Calculated properties

Q: What does rVV10 give for a neutral missing Cu atom (v(Cu)) in monoclinic CuSO₃ (space group C2/m) (30-atom host supercell) (remark: doubtful)?
A: The net spin magnetic moment per cell is 0.203 μB and the maximum local spin moment is 0.389 μB.